Computed values

Task: estimate the r²SCAN+rVV10 result for KAgAmTe3 (Cmcm).
Answer: average Bader charge of K 0.81 e, average Bader charge of Ag 0.01 e, average Bader charge of Am 1.47 e and average Bader charge of Te -0.76 e

Q: What does r2SCAN give for C2SbTeTi4 (P-6m2)?
A: The average Bader charge of Ti is 1.52 e, the average Bader charge of C is -2.10 e, the average Bader charge of Sb is -0.93 e and the average Bader charge of Te is -0.96 e.

Q: What does r²SCAN+rVV10 give for C10H8CdN6S2 (Cmce)?
A: The average Bader charge of Cd is 1.32 e, the average Bader charge of C is 0.55 e, the average Bader charge of N is -1.37 e, the average Bader charge of H is 0.12 e and the average Bader charge of S is 0.22 e.

Q: What does r2SCAN give for CdPd4Sc3 (R-3m)?
A: The average Bader charge of Sc is 1.62 e, the average Bader charge of Pd is -1.24 e and the average Bader charge of Cd is 0.10 e.